DFT results

rev-vdW-DF2 gives Al(CH3)3 adsorbed on Al-terminated θ-CuAl2(001) precovered with 2.2 Me-amd per nm² (1.83 nm² cell, Me-amd: N,N'-dimethylacetamidinate) (remark: the layer has a lower arrangement that the search missed) a net Bader charge on the adsorbate of -0.25 e, a work function change on adsorption of 0.33 eV and a highest harmonic wavenumber of the adsorbate of 3014 cm-1.
rev-vdW-DF2 gives SiH3Cl adsorbed on Si-terminated PtSi(011) (axes b < a < c) precovered with 3.8 CH3 per nm² (A = 1.58 nm²) a net Bader charge on the adsorbate of -0.04 e, a work function change on adsorption of 0.02 eV and a highest harmonic wavenumber of the adsorbate of 2178 cm-1.
rev-vdW-DF2 predicts that adsorbed CoCl2 on CoSi(100) (mixed Co/Si termination, Co precoverage 20.5 nm⁻²) (A = 1.17 nm²) (remark: it may split as it lands) has a net Bader charge on the adsorbate of -0.64 e, a work function change on adsorption of -0.02 eV and a highest harmonic wavenumber of the adsorbate of 293 cm-1.
rev-vdW-DF2 gives the Hf(NH2)F3 adsorbate on the Hf/N-terminated HfN(100) facet a net Bader charge on the adsorbate of -0.68 e, a work function change on adsorption (one adsorbate per 1.03 nm²) of -0.15 eV and a highest harmonic wavenumber of the adsorbate of 3435 cm-1.
rev-vdW-DF2 predicts that NH2 adsorbed on Ir(111) precovered with 2.9 CH2CHCH2 per nm² (1.03 nm² cell) has a net Bader charge on the adsorbate of -0.25 e, a work function change on adsorption of -0.22 eV and a highest harmonic wavenumber of the adsorbate of 3416 cm-1.
r2SCAN+rVV10 predicts that OH adsorbed on Pt(111), with a quarter layer of O in fcc hollows (2×2) (coverage 0.94 per nm², intact) (remark: the program warned about an electronic state) has a net Bader charge on the adsorbate of -0.38 e, a work function change on adsorption of 0.10 eV and a magnitude of the adsorbate's Hirshfeld spin moment of 0.00 μB.
rev-vdW-DF2 gives NH3/Ru(10-15) with 1.8 EtCp nm⁻² preadsorbed (A = 1.69 nm²) a net Bader charge on the adsorbate of 0.09 e, a work function change on adsorption of -0.25 eV and a highest harmonic wavenumber of the adsorbate of 3439 cm-1.
rev-vdW-DF2 gives SiCl4 adsorbed on the Ni/Si-terminated (111) surface of NiSi at an acetylacetonate precoverage of 1.9 nm⁻² (1.54 nm² cell, acac: acetylacetonate) a net Bader charge on the adsorbate of -0.02 e, a work function change on adsorption of 0.10 eV and a highest harmonic wavenumber of the adsorbate of 591 cm-1.